- Nb3Ag [Pm-3n]: optB88-vdW Poisson's ratio (Hill average) 0.363, longitudinal speed of sound in a polycrystal 5.152 km/s, transverse speed of sound in a polycrystal 2.387 km/s, elastic Debye temperature 305.3 K
- Ga5IrNb [#123]: LDA volume 15.9 Å³/atom
- C2N2 [#61]: rev-vdW-DF2 calculated smallest direct gap 4.473 eV
- GaMgSScSe2Te [#1]: PBEsol volume 27.3 Å³/atom
- BaPbAu2As2 [P-3m1]: M06-SX calculated band gap 0.00 eV
- Cu3Pt5 [#123]: r²SCAN elastic constant C33 256.7 GPa, elastic constant C44 86.86 GPa, Poisson's ratio (Hill average) 0.367, longitudinal speed of sound in a polycrystal 4.270 km/s, transverse speed of sound in a polycrystal 1.960 km/s, elastic Debye temperature 273.3 K
- Au7V [#139], in the VPd7 lattice: r²SCAN net magnetic moment 0.31 μB/atom
- Co2FeNi9 [#123], external pressure of 2 GPa: r²SCAN net magnetic moment 1.14 μB/atom